Calculated properties

DFT (r2SCAN) predicts that interstitial O in a heterostructure of monoclinic ZrO2(010) between TiN(001) electrodes (2.1 Å from the terminating plane of the electrode at interface 2, density per area 9.2×10¹³ cm⁻²) (remark: one site in one model; the defect moves or rebonds away from this site) has a number of Bader electrons that the electrode gains from the defect of -0.62, a length of the O atom's shortest bond, to Ti of 2.14 Å and a Bader charge of the O atom of -1.37 e.

DFT-PBEsol gives O interstitial in a stack of amorphous Al2O3 between two TiN(001) electrodes (2.0 Å from the terminating plane of the electrode at interface 2, density per area 8.6×10¹³ cm⁻²) (remark: one site in one model) a number of Bader electrons that the electrode gains from the defect of -1.17 and a Bader charge of the O atom of -1.45 e.

DFT-PBEsol predicts that H occupying one O site in a stack of orthorhombic-phase Hf0.5Zr0.5O2 between (111)-oriented TiN electrodes (d = 0.9 Å from the electrode's outermost plane, interface 1, 3 Ti + 1 Zr coordination, 6.3×10¹³ cm^-2) (remark: one site in one model) has a number of Bader electrons that the electrode gains from the defect of 0.39 and a Bader charge of the H atom of -0.71 e.

LAK predicts that the F_O substitution in the W(110)/amorphous Al2O3/W(110) sandwich containing 6.2 extra O per nm² (N = 8.8×10¹³ cm⁻², a-Al2O3 site coordinated to 3 Al, 8.6 Å from the electrode's outermost plane at interface 1) (remark: one site in one model; unstable Bader basins) has a number of Bader electrons that the electrode gains from the defect of 0.50 and a Bader charge of the F atom of -0.93 e.

LAK predicts that interstitial H in a stack of orthorhombic Hf0.5Zr0.5O2 between W(001) electrodes with 6.0 more O per nm² (0.9 Å from the terminating plane of the electrode at interface 2, density per area 7.5×10¹³ cm⁻²) (remark: one site in one model) has a number of Bader electrons that the electrode gains from the defect of -0.39 and a Bader charge of the H atom of -0.50 e.

DFT (r2SCAN) predicts that H on O's site in a stack of monoclinic HfO2(010) between W(110) electrodes with 5.6 more O per nm² (1.8 Å from the electrode's outer plane at interface 1, at a site bonded to 2 Hf + 2 W, 9.4×10¹³ per cm²) (remark: one site in one model) has a number of Bader electrons that the electrode gains from the defect of 0.78, a length of the H atom's shortest bond, to W of 1.87 Å and a Bader charge of the H atom of -0.59 e.

DFT-PBEsol gives interstitial C in a stack of amorphous SiO2 sandwiched between Ru(0001) electrodes, with an excess of 1.1 O per nm² (1.0 Å from the terminating plane of the electrode at interface 1, density per area 10.5×10¹³ cm⁻²) (remark: one site in one model) a number of Bader electrons that the electrode gains from the defect of -0.60 and a Bader charge of the C atom of -0.62 e.

LAK predicts that interstitial nitrogen in an m-HfO2(001) stack contacted on both sides by TaC(001) electrodes (2.0 Å from the terminating plane of the electrode at interface 1, density per area 7.5×10¹³ cm⁻²) (remark: one site in one model; the defect moves or rebonds away from this site) has a number of Bader electrons that the electrode gains from the defect of -1.32 and a Bader charge of the N atom of -1.68 e.

DFT (r2SCAN) predicts that interstitial O in a stack of amorphous HfO2 and amorphous SiO2 between TiN(001) electrodes with 1.7 more O per nm² (2.0 Å from the electrode's outer plane at interface 2 (with the amorphous SiO2), 8.6×10¹³ per cm²) (remark: one site in one model) has a number of Bader electrons that the electrode gains from the defect of -0.85, a length of the O atom's shortest bond, to Ti of 1.7 Å and a Bader charge of the O atom of -1.18 e.

LAK predicts that oxygen vacancy defect in a monoclinic-phase HfO2(010) capacitor with top and bottom TiN(001) electrodes and 7.5 more oxygen atoms per nm² (interface #2, 4.4 Å from the electrode's outermost atomic layer, in the monoclinic phase of HfO2, CN = 3 (Hf), 9.4×10¹³/cm²) (remark: one site in one model) has a number of Bader electrons that the electrode gains from the defect of 0.74.

DFT (r2SCAN) gives an O vacancy in a stack of amorphous HfO2 between Pt(111) electrodes (3.7 Å from the electrode's outer plane at interface 2, in the amorphous HfO2, at a site bonded to 4 Hf, 9.9×10¹³ per cm²) (remark: one site in one model; includes another atom's leaving its site) a number of Bader electrons that the electrode gains from the defect of 0.75 and a shortest distance across the vacancy, Hf-Hf of 3.83 Å.

hybrid DFT (HSE06) predicts that an oxygen vacancy in an O-rich Mo(110)/a-Al2O3/Mo(110) stack (6.2 additional O per nm²) (N = 8.9×10¹³ cm⁻², a-Al2O3 site coordinated to 3 Al, 3.7 Å from the electrode's outermost plane at interface 1) (remark: one site in one model; unstable Bader basins) has a number of Bader electrons that the electrode gains from the defect of 0.25.

DFT (r2SCAN) gives interstitial fluorine in an m-HfO2(001) stack contacted on both sides by Ti3AlC(001) electrodes (interface 1, 7.6 Å between the defect and the outermost electrode plane, in m-phase HfO2, 7.5·10¹³ cm⁻²) (remark: one site in one model; the defect moves or rebonds away from this site) a number of Bader electrons that the electrode gains from the defect of -0.29, a Bader charge of the F atom of -0.80 e and a length of the F atom's shortest bond, to Hf of 2.13 Å.

LAK gives the O site occupied by N in a stack of amorphous HfO2 between two TaN(001) contacts (d = 2.1 Å from the electrode's outermost plane, interface 1, 3 Hf + 1 Ta coordination, 8.0×10¹³ cm^-2) (remark: one site in one model) a number of Bader electrons that the electrode gains from the defect of -0.38 and a Bader charge of the N atom of -1.80 e.

DFT-PBEsol predicts that F_i in an Ru(0001)/a-Al2O3/Ru(0001) stack (2.2 Å from the terminating plane of the electrode at interface 1, density per area 10.5×10¹³ cm⁻²) (remark: one site in one model) has a number of Bader electrons that the electrode gains from the defect of -0.58 and a Bader charge of the F atom of -0.84 e.

LAK predicts that interstitial O in a stack of a-SiO2 between W(110) electrodes, O-enriched by 1.8 per nm² (interface 2, 8.6 Å from the electrode's outer plane, in the amorphous SiO2 film, 8.8×10¹³ /cm²) (remark: one site in one model; unstable Bader basins) has a number of Bader electrons that the electrode gains from the defect of -0.38 and a Bader charge of the O atom of -1.63 e.

hybrid DFT (HSE06) gives V_O in TaN(001)/a-Al2O3/TaN(001) with 4.8 additional O/nm² (N = 8.0×10¹³ cm⁻², a-Al2O3 site coordinated to 2 Al, 9.5 Å from the electrode's outermost plane at interface 1) (remark: one site in one model; unstable Bader basins) a number of Bader electrons that the electrode gains from the defect of 0.01.

hybrid DFT (HSE06) gives H_i in an Pt(111)/a-ZrO2/Pt(111) stack (2.2 Å from the terminating plane of the electrode at interface 1, density per area 9.9×10¹³ cm⁻²) (remark: one site in one model; run without spin) a number of Bader electrons that the electrode gains from the defect of 0.42 and a Bader charge of the H atom of 0.59 e.

DFT-PBEsol predicts that a Mo(110)/monoclinic HfO2(010)/Mo(110) heterostructure with 5.6 added O atoms per nm² and Al replacing one Hf atom (interface #1, 3.3 Å from the electrode's outermost atomic layer, in the monoclinic phase of HfO2, CN = 7 (O), 9.4×10¹³/cm²) (remark: one site in one model; includes another atom's leaving its site) has a number of Bader electrons that the electrode gains from the defect of -0.47 and a Bader charge of the Al atom of 2.52 e.

DFT (r2SCAN) gives O_i in an Ru(0001)/a-HfO2/Ru(0001) stack (1.5 Å from the terminating plane of the electrode at interface 2, density per area 10.5×10¹³ cm⁻²) (remark: one site in one model) a number of Bader electrons that the electrode gains from the defect of -0.98, a length of the O atom's shortest bond, to Ru of 2.06 Å and a Bader charge of the O atom of -1.23 e.

DFT-PBEsol gives interstitial O in a stack of amorphous Ta2O5 between TiN(001) electrodes (1.9 Å from the electrode's outer plane at interface 1, 8.6×10¹³ per cm²) (remark: one site in one model; the defect moves or rebonds away from this site) a number of Bader electrons that the electrode gains from the defect of -0.64 and a Bader charge of the O atom of -1.19 e.

hybrid DFT (HSE06) predicts that F_O in the Pt(111)/a-Al2O3/Pt(111) stack (d = 2.5 Å from the electrode's outermost plane, interface 1, 2 Al + 1 Pt coordination, 9.9×10¹³ cm^-2) (remark: one site in one model; run without spin) has a number of Bader electrons that the electrode gains from the defect of 0.42 and a Bader charge of the F atom of -0.93 e.

DFT (r2SCAN) predicts that F_O in the TiN(001)/a-SiO2/TiN(001) stack with 1.7 excess O per nm² (d = 2.0 Å from the electrode's outermost plane, interface 1, 2 Si + 1 Ti coordination, 8.6×10¹³ cm^-2) (remark: one site in one model) has a number of Bader electrons that the electrode gains from the defect of -0.50, a length of the F atom's shortest bond, to Si of 1.65 Å and a Bader charge of the F atom of -0.89 e.